Computed values

Task: estimate the r²SCAN result for V2SiN2S2 (P-6m2, No. 187).
Answer: calculated gap between filled and empty levels 0.000 eV

Task: estimate the r2SCAN0 result for As substituting for S (next to 2 Cd and 2 Zn) in CdZn3S4 (P-4m2) (12.5% As).
Answer: calculated gap between filled and empty levels 0.000 eV

Q: What does HSE06 give for a substitutional Ti impurity at the Sb site (Ti_Sb) in RhSbO4 (P21/c, No. 14) (25% Ti doping) (remark: doubtful: the run may have ended in a false, metastable or unconverged electronic or spin state)?
A: The calculated gap between filled and empty levels is 0.000 eV.

Q: What does HSE06 give for a neutral Sn vacancy (V_Sn) (6-fold site) in CsRbHgSn (Amm2, No. 38) (32-atom host supercell)?
A: The calculated gap between filled and empty levels is 0.000 eV.

Task: estimate the LDA result for a neutral H interstitial defect (H_i) in AgHg2InSe4 (I-42m, No. 121) (32-atom host supercell).
Answer: calculated gap between filled and empty levels 0.000 eV

Task: estimate the PBEsol result for a substitutional Sn impurity at the As site (Sn_As) (next to 3 Ga and 1 In) in ordered In0.25Ga0.75As0.5Sb0.5 (Cm, No. 8) (25% Sn doping).
Answer: calculated gap between filled and empty levels 0.000 eV

Q: What does HSE06 give for a substitutional Nb impurity at the Sb site (Nb_Sb) in Sb2Se2Te (R-3m, No. 166) (1/14 substitution)?
A: The calculated gap between filled and empty levels is 0.608 eV, the net spin moment of the cell is 2 μB and the largest spin moment on one atom is 1.314 μB.

Task: estimate the optB88-vdW result for Nb substituting for Sn in rock-salt SnSe (Fm-3m) (6.25% Nb) (remark: doubtful: the moment doesn't fit the electron count, so bands are partly filled on this k-mesh).
Answer: calculated gap between filled and empty levels 0.000 eV

Task: estimate the HISS+SOC result for ordered PbSnSe0.5Te1.5 (R-3m, No. 166).
Answer: calculated gap between filled and empty levels 0.121 eV

Task: estimate the LDA result for a neutral Ag vacancy (V_Ag) (site 1 of 2) in Ag2CdSnS4 (Pm, No. 6) (32-atom host supercell).
Answer: calculated gap between filled and empty levels 0.000 eV

Task: estimate the LDA result for a substitutional Sb impurity at the Te site (Sb_Te) in AgHg2InTe4 (I-42m, No. 121) (1/16 substitution).
Answer: calculated gap between filled and empty levels 0.000 eV

Q: What does PBEsol give for neutral Ca on the Sr site (Ca_Sr) in Sr3Ca3As4P2 (P-62m, No. 189) (36-atom host supercell)?
A: The calculated gap between filled and empty levels is 0.035 eV.

Q: What does LDA give for neutral vanadium on the Ag site in K2AgVS4 (C2/c, No. 15) (32-atom host supercell)?
A: The calculated gap between filled and empty levels is 0.408 eV.

Q: What does PBEsol give for Sn substituting for Ga in a sheet of RhGaSe3 (1 in 4)?
A: The calculated gap between filled and empty levels is 0.000 eV.

Task: estimate the DD-r2SCANH result for a substitutional Cl impurity at the O site (Cl_O) (1-fold site) in ordered Ba0.5Sr0.5SO4 (P-3m1, No. 164) (1/24 substitution).
Answer: calculated gap between filled and empty levels 5.126 eV, net spin moment of the cell 1 μB and largest spin moment on one atom 0.237 μB

Q: What does PBEsol give for In3Ga6As8Te (Cm) (close pair)?
A: The calculated gap between filled and empty levels is 0.000 eV.

Task: estimate the r2SCAN+SOC result for Sn2Si3 (I-4m2).
Answer: calculated gap between filled and empty levels 0.104 eV

Q: What does PBEsol give for a substitutional Zn impurity at the Ag site (Zn_Ag) (site 2 of 2) in MgAg2GeSe4 (I-4, No. 82) (1/8 substitution)?
A: The calculated gap between filled and empty levels is 0.000 eV.

Task: estimate the DD-r2SCANH result for a neutral H interstitial in La2NiZnO6 (C2/m) (40-atom cell).
Answer: calculated gap between filled and empty levels 1.217 eV, net spin moment of the cell 1 μB and largest spin moment on one atom 0.945 μB

Q: What does PBEsol give for a substitutional P impurity at the O site (P_O) (site 3 of 4) in hexagonal YGaO3 (P63cm, No. 185) (1/18 substitution)?
A: The calculated gap between filled and empty levels is 0.545 eV.

Task: estimate the PBEsol result for neutral Al on the As site (Al_As) (next to 2 Al and 2 Ga) in ordered Ga0.75Al0.25As (Pmm2, No. 25) (32-atom host supercell) (remark: doubtful: the moment doesn't fit the electron count, so bands are partly filled on this k-mesh).
Answer: calculated gap between filled and empty levels 0.000 eV

Q: What does HSE06 give for a neutral F vacancy (V_F) (site 1 of 3) in MgSnFeF6 (C2, No. 5) (27-atom host supercell)?
A: The calculated gap between filled and empty levels is 1.998 eV, the net spin moment of the cell is 11 μB and the largest spin moment on one atom is 3.558 μB.

Task: estimate the HSE06 result for a substitutional S impurity at the O site (S_O) (2-fold site) in Ba5Cr5O14 (P-3m1, No. 164) (1/14 substitution) (remark: not the ground state).
Answer: calculated gap between filled and empty levels 1.518 eV, net spin moment of the cell 12 μB and largest spin moment on one atom 2.567 μB

Task: estimate the LDA result for TlCuS (P4/nmm, No. 129).
Answer: calculated gap between filled and empty levels 0.018 eV